## amorphous HfO2 with 6.7×10¹⁴ OH/cm², reaction O-H* + MoCl5 → O-MoCl4* + HCl, 1.19 nm² surface unit cell
r2SCAN+rVV10 results
remark: not checked against measurements; one patch of a glass that a learned potential made; other bonds change too
reaction energy to the adsorbed products, relative to the separated reactants: -2.17 eV
reaction energy including product desorption, relative to the separated reactants: -1.57 eV
by-product desorption energy: 0.60 eV

## amorphous InGaZnO4 of low density (4.75 g/cm³), O atom (neighbours Zn at 1.96 Å (which has 4 O), In at 2.28 Å (5 O), In at 2.30 Å (6 O), In at 2.31 Å (3 O); 3.04 Å from the defect) at an O vacancy holding one H (charge -1; as H on metal; the missing O was bonded to 2 In and 1 Zn; nearest metals In at 1.4 Å, In at 2.4 Å, Zn at 2.6 Å, Ga at 3.1 Å and In at 3.7 Å)
r²SCAN results
remark: such values missed their lab check; a learned potential made the glass; metals trap two of the electrons, and in HSE06 such forms are almost never as stable as charge +1; the sign means little, as η is near 1
¹⁷O quadrupole coupling constant (C_Q): -2.09 MHz
quadrupolar asymmetry: 0.84

## 4H-carborundum, complex of a native C interstitial and the O interstitial, 4H polytype, charge 0, C1 symmetry, local vibrational mode: the 3rd highest of 6, shared by the defect's C and O
r²SCAN results
KE(defect O)/KE(mode): 0.45
kinetic energy fraction of the mode localized on a C neighbor at 1.48 Å from the defect O: 0.20
KE(defect C)/KE(mode): 0.10
kinetic energy fraction of the mode localized on a Si neighbor at 1.66 Å from the defect O: 0.06
proportion of the vibrational mode's kinetic energy localised on one carbon atom 1.52 Å from the defect's carbon: 0.05
angle between the c axis and the displacement of the defect O atom: 12 °

## SiI3 on the Si-terminated (111) surface of C54-phase TiSi2
r2SCAN+rVV10//rev-vdW-DF2 results
remark: the same calculation in rev-vdW-DF2 missed its lab check
formation energy relative to HI(g), SiH4(g) and H2(g): -3.38 eV

## Pca2₁ Hf0.5Zr0.5O2 with 12.5% La on cation sites, compensated by vacancies on 3.12% of O sites, zero stress, one Hf14Zr14La4O62 special quasirandom structure (SQS)
HSE06 results
remark: not checked against measurements; the polar phase is strongly distorted
a-axis lattice constant: 5.303 Å
b-axis length: 5.120 Å
c-axis lattice constant: 5.162 Å

## anatase TiO2:Gd,Ta (1 Gd and 1 Ta at Ti sites, 8-formula-unit cell), most stable arrangement identified, P1 cell fully relaxed at 0 GPa, ideal anatase axis convention with a ≤ b
PBEsol on r2SCAN+rVV10 geometries results
remark: not checked against measurements
site-averaged aa component of the Ta Born effective charge tensor: 8.83 e
average Born effective charge of Ta along the b axis: 7.16 e
mean Born effective charge Z*_cc of Ta: 7.07 e
site-averaged aa component of the O Born effective charge tensor: -3.13 e
average Born effective charge of O along the b axis: -3.02 e
mean Born effective charge Z*_cc of O: -2.67 e

## the reaction Co(cyclo[CCHCHCHCH])(CO)2* → Co(CO)2* + cyclo[CCHCHCHCH]* on Al/Co-terminated CoAl(110)
optB88-vdW//rev-vdW-DF2 results
remark: this method puts whole depositions too far uphill
ΔE_rxn (species adsorbed separately): 0.58 eV

## ordered In0.125Al0.875N (space group Cm, No. 8), Br-on-N substitution, ordered alloy, Wyckoff position 2a, coordinated by 4 Al at an average distance of 1.94 Å, chemical potentials referenced to the elemental phases
HSE06 results
remark: a lower state may be missing; not checked against measurements
formation energy (E_F = E_g/2): 2.99 eV
favoured charge state with the Fermi energy at the middle of the band gap: 2 e
defect formation energy ΔH_D,q (q = +2, E_F = E_V): -1.56 eV